Calculations on AsBa2BiHg [No. 36] with SevenNet-l3i5+D3(BJ) (machine-learned potential) yield a formation energy from the elements of -0.84 eV atom⁻¹.

With r²SCAN+D3(BJ), we obtain for the (100) surface of BaZnTiSe4 [P4/nbm] (8.1 Å film) a surface energy σ of 0.33 J/m².

With r2SCAN, we obtain for Nb3Ni8Rh4W [No. 139] a formation energy from the elements of -0.27 eV atom⁻¹.

With vdW-DF-C09, we obtain for the (100) surface plane of HfNi8 [No. 139] (slab thickness = 7.6 Å) a work function φ of 4.39 eV.

With OFR2, we obtain for Co2LaPt2Si [No. 65] a R(589 nm) of 61.26 %, an index of refraction at 589 nm of 2.619, a k (589 nm) of 3.734, an index of refraction at 193 nm of 1.744 and a k (193 nm) of 1.677.

With SOGGA, we obtain for the (110) surface plane of Cr5Ir [No. 123] (slab thickness = 6.0 Å) a net spin moment of 0.00 μ_B/atom.

With PBEsol, we obtain for a manganese-on-copper substitution (MnCu) (site 1 of 4) in Cu8InMg3 [No. 8] (substitution level 1/24) (remark: doubtful) a total magnetization of the cell of 3.013 μB.

With AM05, we obtain for a neutral lithium interstitial (Li_i) in HgMgS6Zn4 [No. 156] (36-atom supercell, referenced to the pure elements) (remark: doubtful: it includes the strain energy of another functional's geometry) a formation energy E_f of 0.28 eV.